Relaxed structures from a DFT study of atomic H adsorbed on Si-terminated MnP-type RhSi(011) (axes b < a < c) precovered with 15.2 Si per nm²

They can include metastable forms and reference structures, such as a clean host or a free molecule. Learned potentials proposed many of the starting structures, and made any amorphous part.

A slab (HRh48Si72), relaxed in rev-vdW-DF2 with the first 48 atoms held:
121
Lattice="13.2151 0 0 -5.5688 11.9845 0 0 0 25" pbc="T T F"
Si 12.645 1.027 6
Si 5.431 1.414 6
Si 7.949 4.023 6
Si 0.735 4.41 6
Si 3.253 7.019 6
Si 9.255 7.406 6
Si -1.443 10.016 6
Si 4.559 10.403 6
Rh 10.353 0.718 6.726
Rh 1.421 2.201 6.726
Rh 5.657 3.714 6.726
Rh 9.94 5.197 6.726
Rh 0.961 6.71 6.726
Rh 5.244 8.194 6.726
Rh -3.735 9.707 6.726
Rh 0.548 11.19 6.726
Rh 3.475 0.243 6.992
Rh 7.711 1.756 6.992
Rh -1.221 3.239 6.992
Rh 3.015 4.752 6.992
Rh 7.298 6.235 6.992
Rh -1.681 7.748 6.992
Rh 2.602 9.231 6.992
Rh 6.838 10.744 6.992
Si 3.701 2.543 7.718
Si 9.702 2.93 7.718
Si -0.995 5.539 7.718
Si 5.006 5.926 7.718
Si 7.524 8.535 7.718
Si 0.31 8.922 7.718
Si 2.828 11.531 7.718
Si -4.386 11.918 7.718
Si 0.161 2.173 8.795
Si 6.162 2.559 8.795
Si 8.68 5.169 8.795
Si 1.466 5.556 8.795
Si 3.984 8.165 8.795
Si -3.23 8.552 8.795
Si -0.712 11.161 8.795
Si 5.289 11.548 8.795
Rh 6.848 0.35 9.521
Rh 11.084 1.863 9.521
Rh 2.152 3.346 9.521
Rh 6.388 4.859 9.521
Rh -2.544 6.343 9.521
Rh 1.692 7.856 9.521
Rh 5.975 9.339 9.521
Rh -3.004 10.852 9.521
Rh 4.228 1.406 9.843
Rh 8.444 2.92 9.818
Rh -0.475 4.399 9.779
Rh 3.761 5.915 9.778
Rh 8.055 7.407 9.818
Rh -0.945 8.916 9.816
Rh 3.361 10.412 9.778
Rh 7.585 11.917 9.793
Si 1.045 10.104 10.438
Si 9.09 0.73 10.508
Si 1.95 1.068 10.519
Si 4.437 3.71 10.5
Si 10.458 4.082 10.483
Si -0.295 6.697 10.53
Si 5.763 7.061 10.483
Si 8.265 9.719 10.474
Si 2.207 6.716 11.538
Si 5.659 0.414 11.626
Si 11.652 0.774 11.572
Si 0.949 3.388 11.573
Si 6.935 3.755 11.637
Si 9.446 6.376 11.621
Si 4.769 9.373 11.577
Si -2.455 9.796 11.651
Rh 2.447 9.033 12.136
Rh -1.345 3.106 12.336
Rh 2.946 4.584 12.321
Rh 6.783 10.541 12.326
Rh 7.117 6.067 12.39
Rh -1.747 7.548 12.425
Rh 9.199 4.07 12.546
Rh 8.798 8.542 12.506
Rh 4.115 11.53 12.509
Rh 3.32 0.11 12.557
Rh 0.66 1.119 12.58
Rh 7.655 1.574 12.555
Rh 4.955 2.585 12.624
Rh 0.298 5.577 12.616
Rh 4.471 7.122 12.57
Rh -0.175 10.062 12.553
Si 6.482 8.293 13.214
Si 10.039 1.82 13.311
Si 2.648 2.377 13.343
Si 5.225 4.896 13.339
Si -2.084 5.346 13.265
Si 0.622 7.875 13.304
Si -4.226 10.86 13.321
Si 1.855 11.194 13.25
Si 3.057 8.238 14.275
Si 6.27 1.39 14.53
Si -0.754 1.935 14.452
Si 1.8 4.529 14.489
Si -0.733 11.4 14.515
Si -0.514 4.224 14.743
Si 6.727 10.496 14.73
Si 7.119 6.036 14.806
Si 3.506 6.053 14.848
Si 9.035 4.751 14.909
Si -1.988 7.627 14.87
Si -3.975 8.759 14.947
Si 2.705 0.377 14.971
Si 8.411 2.495 14.991
Si 4.651 11.472 14.954
Si 4.755 2.979 15.197
Si -0.159 9.136 15.196
Si 2.682 10.3 15.332
Si 7.083 8.21 15.65
Si 10.503 1.592 15.873
Si 2.521 2.598 15.886
Si -2.163 5.489 15.925
Si -4.402 10.853 15.927
Si 5.32 5.091 16.026
H 6.489 8.376 17.025

A slab (HRh48Si72), relaxed in rev-vdW-DF2 with the first 48 atoms held:
121
Lattice="13.2151 0 0 -5.5688 11.9845 0 0 0 25" pbc="T T F"
Si 12.645 1.027 6
Si 5.431 1.414 6
Si 7.949 4.023 6
Si 0.735 4.41 6
Si 3.253 7.019 6
Si 9.255 7.406 6
Si -1.443 10.016 6
Si 4.559 10.403 6
Rh 10.353 0.718 6.726
Rh 1.421 2.201 6.726
Rh 5.657 3.714 6.726
Rh 9.94 5.197 6.726
Rh 0.961 6.71 6.726
Rh 5.244 8.194 6.726
Rh -3.735 9.707 6.726
Rh 0.548 11.19 6.726
Rh 3.475 0.243 6.992
Rh 7.711 1.756 6.992
Rh -1.221 3.239 6.992
Rh 3.015 4.752 6.992
Rh 7.298 6.235 6.992
Rh -1.681 7.748 6.992
Rh 2.602 9.231 6.992
Rh 6.838 10.744 6.992
Si 3.701 2.543 7.718
Si 9.702 2.93 7.718
Si -0.995 5.539 7.718
Si 5.006 5.926 7.718
Si 7.524 8.535 7.718
Si 0.31 8.922 7.718
Si 2.828 11.531 7.718
Si -4.386 11.918 7.718
Si 0.161 2.173 8.795
Si 6.162 2.559 8.795
Si 8.68 5.169 8.795
Si 1.466 5.556 8.795
Si 3.984 8.165 8.795
Si -3.23 8.552 8.795
Si -0.712 11.161 8.795
Si 5.289 11.548 8.795
Rh 6.848 0.35 9.521
Rh 11.084 1.863 9.521
Rh 2.152 3.346 9.521
Rh 6.388 4.859 9.521
Rh -2.544 6.343 9.521
Rh 1.692 7.856 9.521
Rh 5.975 9.339 9.521
Rh -3.004 10.852 9.521
Rh 7.578 11.912 9.747
Rh 4.223 1.407 9.85
Rh 8.444 2.925 9.815
Rh -0.475 4.397 9.788
Rh 3.762 5.914 9.774
Rh 8.059 7.411 9.822
Rh -0.945 8.91 9.812
Rh 3.362 10.408 9.783
Si 1.053 10.097 10.436
Si 9.095 0.73 10.504
Si 1.932 1.059 10.541
Si 4.436 3.711 10.503
Si 10.459 4.082 10.488
Si -0.293 6.692 10.535
Si 5.775 7.067 10.492
Si 8.25 9.732 10.479
Si 11.653 0.78 11.547
Si 2.208 6.702 11.543
Si 5.652 0.413 11.617
Si 0.941 3.37 11.585
Si 6.935 3.779 11.645
Si 9.44 6.38 11.627
Si 4.794 9.371 11.591
Si -2.435 9.78 11.628
Rh 2.446 9.013 12.169
Rh 2.937 4.562 12.322
Rh 6.805 10.586 12.306
Rh -1.357 3.073 12.357
Rh 7.116 6.097 12.412
Rh -1.755 7.545 12.427
Rh 7.648 1.573 12.521
Rh 9.197 4.077 12.544
Rh 4.464 7.098 12.531
Rh 8.791 8.553 12.498
Rh -0.159 10.059 12.544
Rh 4.109 11.522 12.503
Rh 3.331 0.098 12.562
Rh 0.677 1.124 12.61
Rh 4.958 2.59 12.626
Rh 0.289 5.565 12.628
Si 1.859 11.204 13.244
Si 10.005 1.811 13.323
Si -2.084 5.339 13.277
Si 0.632 7.858 13.325
Si 6.451 8.38 13.296
Si -4.14 10.807 13.297
Si 2.654 2.355 13.361
Si 5.234 4.908 13.361
Si 3.186 8.216 14.26
Si 6.271 1.393 14.51
Si -0.91 2.084 14.54
Si 1.821 4.519 14.488
Si -0.641 11.355 14.533
Si 7.153 11.647 14.575
Si -0.481 4.343 14.835
Si -2.199 7.652 14.836
Si 9.006 4.739 14.908
Si 3.519 6.035 14.898
Si 7.115 6.025 14.853
Si 4.857 11.535 14.851
Si 2.853 0.337 15.015
Si 8.342 2.52 14.968
Si 9.027 8.816 14.972
Si 4.729 2.948 15.195
Si -0.302 9.043 15.156
Si 2.933 10.32 15.236
Si 6.884 8.202 15.576
Si 10.343 1.625 15.893
Si 2.515 2.56 15.898
Si 5.335 5.033 16.037
Si -2.236 5.534 15.954
Si -4.316 10.927 15.998
H 6.206 8.556 16.87

A slab (HRh48Si72), relaxed in rev-vdW-DF2 with the first 48 atoms held:
121
Lattice="13.2151 0 0 -5.5688 11.9845 0 0 0 25" pbc="T T F"
Si 12.645 1.027 6
Si 5.431 1.414 6
Si 7.949 4.023 6
Si 0.735 4.41 6
Si 3.253 7.019 6
Si 9.255 7.406 6
Si -1.443 10.016 6
Si 4.559 10.403 6
Rh 10.353 0.718 6.726
Rh 1.421 2.201 6.726
Rh 5.657 3.714 6.726
Rh 9.94 5.197 6.726
Rh 0.961 6.71 6.726
Rh 5.244 8.194 6.726
Rh -3.735 9.707 6.726
Rh 0.548 11.19 6.726
Rh 3.475 0.243 6.992
Rh 7.711 1.756 6.992
Rh -1.221 3.239 6.992
Rh 3.015 4.752 6.992
Rh 7.298 6.235 6.992
Rh -1.681 7.748 6.992
Rh 2.602 9.231 6.992
Rh 6.838 10.744 6.992
Si 3.701 2.543 7.718
Si 9.702 2.93 7.718
Si -0.995 5.539 7.718
Si 5.006 5.926 7.718
Si 7.524 8.535 7.718
Si 0.31 8.922 7.718
Si 2.828 11.531 7.718
Si -4.386 11.918 7.718
Si 0.161 2.173 8.795
Si 6.162 2.559 8.795
Si 8.68 5.169 8.795
Si 1.466 5.556 8.795
Si 3.984 8.165 8.795
Si -3.23 8.552 8.795
Si -0.712 11.161 8.795
Si 5.289 11.548 8.795
Rh 6.848 0.35 9.521
Rh 11.084 1.863 9.521
Rh 2.152 3.346 9.521
Rh 6.388 4.859 9.521
Rh -2.544 6.343 9.521
Rh 1.692 7.856 9.521
Rh 5.975 9.339 9.521
Rh -3.004 10.852 9.521
Rh 4.217 1.399 9.822
Rh 8.435 2.921 9.808
Rh -0.48 4.395 9.775
Rh 3.764 5.928 9.777
Rh 8.064 7.404 9.79
Rh -0.945 8.916 9.808
Rh 3.353 10.395 9.794
Rh 7.581 11.917 9.787
Si 5.795 7.067 10.435
Si 9.089 0.732 10.489
Si 1.943 1.059 10.527
Si 4.437 3.706 10.486
Si 10.45 4.078 10.478
Si -0.288 6.696 10.525
Si 8.245 9.722 10.468
Si 1.061 10.076 10.468
Si 5.611 0.399 11.605
Si 11.631 0.742 11.576
Si 0.913 3.355 11.565
Si 9.426 6.344 11.605
Si 2.207 6.736 11.572
Si 4.77 9.352 11.588
Si -2.471 9.779 11.646
Si 6.891 3.746 11.664
Rh -1.372 3.093 12.317
Rh 2.9 4.544 12.253
Rh 7.085 6.049 12.339
Rh 2.46 9.03 12.323
Rh 6.77 10.512 12.318
Rh 4.474 7.087 12.439
Rh -1.77 7.53 12.393
Rh 3.284 0.086 12.541
Rh 7.624 1.563 12.524
Rh 9.169 4.056 12.53
Rh 8.788 8.509 12.452
Rh -0.205 10.044 12.531
Rh 4.091 11.516 12.474
Rh 0.634 1.106 12.587
Rh 4.921 2.556 12.601
Rh 0.277 5.565 12.613
Si 1.787 11.229 13.202
Si 10.003 1.805 13.29
Si 2.62 2.369 13.333
Si 5.08 4.927 13.349
Si -2.114 5.333 13.259
Si 0.578 7.854 13.313
Si 6.502 8.251 13.3
Si -4.261 10.82 13.329
Si 3.323 7.927 14.322
Si -0.8 1.929 14.447
Si 1.83 4.659 14.416
Si 6.228 1.38 14.515
Si -0.761 11.366 14.512
Si -0.516 4.218 14.718
Si 6.998 6.142 14.775
Si -2.128 7.64 14.825
Si 6.67 10.403 14.771
Si 8.908 4.79 14.866
Si 9.034 8.669 14.933
Si 4.629 11.452 14.896
Si 2.658 0.33 14.958
Si 8.355 2.509 14.952
Si 2.762 10.093 15.041
Si 4.679 2.948 15.177
Si -0.252 9.084 15.172
Si 10.435 1.571 15.847
Si 2.427 2.572 15.829
Si -2.243 5.478 15.845
Si 3.066 6.121 15.791
Si 5.212 5.072 15.901
Si 6.859 8.245 15.89
Si -4.458 10.784 15.913
H 2.421 6.413 17.119

A slab (HRh48Si72), relaxed in rev-vdW-DF2 with the first 48 atoms held:
121
Lattice="13.2151 0 0 -5.5688 11.9845 0 0 0 25" pbc="T T F"
Si 12.645 1.027 6
Si 5.431 1.414 6
Si 7.949 4.023 6
Si 0.735 4.41 6
Si 3.253 7.019 6
Si 9.255 7.406 6
Si -1.443 10.016 6
Si 4.559 10.403 6
Rh 10.353 0.718 6.726
Rh 1.421 2.201 6.726
Rh 5.657 3.714 6.726
Rh 9.94 5.197 6.726
Rh 0.961 6.71 6.726
Rh 5.244 8.194 6.726
Rh -3.735 9.707 6.726
Rh 0.548 11.19 6.726
Rh 3.475 0.243 6.992
Rh 7.711 1.756 6.992
Rh -1.221 3.239 6.992
Rh 3.015 4.752 6.992
Rh 7.298 6.235 6.992
Rh -1.681 7.748 6.992
Rh 2.602 9.231 6.992
Rh 6.838 10.744 6.992
Si 3.701 2.543 7.718
Si 9.702 2.93 7.718
Si -0.995 5.539 7.718
Si 5.006 5.926 7.718
Si 7.524 8.535 7.718
Si 0.31 8.922 7.718
Si 2.828 11.531 7.718
Si -4.386 11.918 7.718
Si 0.161 2.173 8.795
Si 6.162 2.559 8.795
Si 8.68 5.169 8.795
Si 1.466 5.556 8.795
Si 3.984 8.165 8.795
Si -3.23 8.552 8.795
Si -0.712 11.161 8.795
Si 5.289 11.548 8.795
Rh 6.848 0.35 9.521
Rh 11.084 1.863 9.521
Rh 2.152 3.346 9.521
Rh 6.388 4.859 9.521
Rh -2.544 6.343 9.521
Rh 1.692 7.856 9.521
Rh 5.975 9.339 9.521
Rh -3.004 10.852 9.521
Rh 4.228 1.403 9.838
Rh 8.439 2.923 9.807
Rh -0.473 4.398 9.777
Rh 3.757 5.91 9.774
Rh 8.049 7.399 9.796
Rh -0.946 8.916 9.805
Rh 3.364 10.405 9.767
Rh 7.586 11.919 9.782
Si 1.047 10.104 10.444
Si 9.08 0.742 10.472
Si 1.949 1.067 10.522
Si 4.431 3.707 10.501
Si 10.459 4.075 10.479
Si -0.294 6.696 10.518
Si 5.753 7.062 10.502
Si 8.251 9.718 10.457
Si 2.218 6.708 11.544
Si 5.648 0.384 11.636
Si 11.656 0.749 11.572
Si 0.946 3.37 11.576
Si 6.926 3.719 11.634
Si 9.43 6.34 11.598
Si 4.779 9.327 11.605
Si -2.454 9.787 11.649
Rh 2.445 9.024 12.145
Rh -1.354 3.093 12.322
Rh 2.942 4.578 12.327
Rh 7.099 6.05 12.342
Rh 6.786 10.509 12.296
Rh -1.765 7.526 12.382
Rh 8.801 8.506 12.441
Rh 4.108 11.491 12.41
Rh 3.302 0.091 12.543
Rh 7.636 1.537 12.547
Rh 9.182 4.047 12.532
Rh -0.182 10.052 12.545
Rh 0.653 1.104 12.586
Rh 4.943 2.567 12.612
Rh 0.287 5.557 12.591
Rh 4.47 7.121 12.601
Si -2.102 5.333 13.246
Si 10.022 1.77 13.276
Si 2.643 2.361 13.342
Si 5.225 4.88 13.339
Si 0.591 7.854 13.279
Si 6.537 8.256 13.324
Si -4.257 10.82 13.315
Si 1.894 11.121 13.349
Si 2.922 8.231 14.32
Si -0.794 1.9 14.435
Si 6.256 1.363 14.527
Si 1.774 4.501 14.492
Si -0.776 11.395 14.503
Si -0.551 4.196 14.722
Si 3.483 6.036 14.817
Si 7.084 6.114 14.778
Si -2.083 7.644 14.817
Si 6.634 10.378 14.759
Si 4.549 11.377 14.828
Si 8.975 4.758 14.882
Si 9.083 8.69 14.912
Si 2.628 0.34 14.952
Si 8.4 2.479 14.957
Si -0.236 9.126 15.148
Si 4.747 2.969 15.185
Si 2.624 10.231 15.505
Si 10.46 1.477 15.818
Si 2.508 2.571 15.877
Si -2.21 5.495 15.868
Si 6.94 8.224 15.893
Si -4.486 10.788 15.907
Si 5.311 5.094 15.992
H 2.327 10.299 16.978

A slab (HRh48Si72), relaxed in rev-vdW-DF2 with the first 48 atoms held:
121
Lattice="13.2151 0 0 -5.5688 11.9845 0 0 0 25" pbc="T T F"
Si 12.645 1.027 6
Si 5.431 1.414 6
Si 7.949 4.023 6
Si 0.735 4.41 6
Si 3.253 7.019 6
Si 9.255 7.406 6
Si -1.443 10.016 6
Si 4.559 10.403 6
Rh 10.353 0.718 6.726
Rh 1.421 2.201 6.726
Rh 5.657 3.714 6.726
Rh 9.94 5.197 6.726
Rh 0.961 6.71 6.726
Rh 5.244 8.194 6.726
Rh -3.735 9.707 6.726
Rh 0.548 11.19 6.726
Rh 3.475 0.243 6.992
Rh 7.711 1.756 6.992
Rh -1.221 3.239 6.992
Rh 3.015 4.752 6.992
Rh 7.298 6.235 6.992
Rh -1.681 7.748 6.992
Rh 2.602 9.231 6.992
Rh 6.838 10.744 6.992
Si 3.701 2.543 7.718
Si 9.702 2.93 7.718
Si -0.995 5.539 7.718
Si 5.006 5.926 7.718
Si 7.524 8.535 7.718
Si 0.31 8.922 7.718
Si 2.828 11.531 7.718
Si -4.386 11.918 7.718
Si 0.161 2.173 8.795
Si 6.162 2.559 8.795
Si 8.68 5.169 8.795
Si 1.466 5.556 8.795
Si 3.984 8.165 8.795
Si -3.23 8.552 8.795
Si -0.712 11.161 8.795
Si 5.289 11.548 8.795
Rh 6.848 0.35 9.521
Rh 11.084 1.863 9.521
Rh 2.152 3.346 9.521
Rh 6.388 4.859 9.521
Rh -2.544 6.343 9.521
Rh 1.692 7.856 9.521
Rh 5.975 9.339 9.521
Rh -3.004 10.852 9.521
Rh 4.217 1.403 9.822
Rh 8.444 2.921 9.806
Rh -0.479 4.394 9.772
Rh 3.76 5.931 9.76
Rh 8.051 7.4 9.796
Rh -0.932 8.934 9.822
Rh 3.349 10.374 9.774
Rh 7.583 11.918 9.797
Si 9.092 0.72 10.474
Si 1.946 1.064 10.518
Si 4.437 3.717 10.474
Si 10.452 4.073 10.486
Si -0.277 6.697 10.486
Si 5.76 7.071 10.5
Si 8.241 9.72 10.465
Si 1.077 10.075 10.515
Si 5.622 0.438 11.592
Si 11.636 0.74 11.586
Si 0.931 3.365 11.56
Si 6.929 3.764 11.626
Si 9.426 6.339 11.6
Si 2.263 6.793 11.581
Si 4.779 9.337 11.639
Si -2.455 9.814 11.65
Rh 2.92 4.563 12.227
Rh -1.355 3.089 12.316
Rh 6.778 10.534 12.35
Rh 7.119 6.058 12.351
Rh -1.766 7.539 12.356
Rh 8.805 8.518 12.443
Rh 2.481 9.088 12.4
Rh 4.098 11.538 12.419
Rh 7.638 1.607 12.483
Rh 3.316 0.12 12.558
Rh 0.663 1.119 12.578
Rh 4.937 2.593 12.6
Rh 9.194 4.049 12.56
Rh 0.286 5.563 12.564
Rh 4.485 7.078 12.559
Rh -0.193 10.091 12.613
Si 0.528 7.864 13.144
Si -2.092 5.334 13.239
Si 1.774 11.362 13.215
Si 10.031 1.75 13.303
Si 2.637 2.404 13.322
Si 5.202 4.904 13.312
Si 6.521 8.271 13.334
Si -4.235 10.842 13.32
Si -0.772 1.912 14.427
Si 1.849 4.627 14.431
Si 6.271 1.493 14.513
Si -0.739 11.5 14.548
Si -0.487 4.211 14.685
Si 3.473 6.304 14.744
Si 3.17 10.377 14.659
Si 7.093 6.153 14.791
Si -1.958 7.651 14.814
Si 6.659 10.446 14.772
Si 8.988 4.805 14.897
Si 2.182 8.31 14.88
Si -3.995 8.738 14.876
Si 2.638 0.419 14.958
Si 8.421 2.526 14.983
Si 4.73 3.088 15.191
Si -0.185 9.199 15.232
Si 10.501 1.623 15.831
Si 2.487 2.672 15.848
Si -2.152 5.498 15.843
Si 7.089 8.271 15.879
Si -4.427 10.809 15.889
Si 5.238 5.234 15.954
Si 4.83 11.259 15.974
H 4.811 10.729 17.381
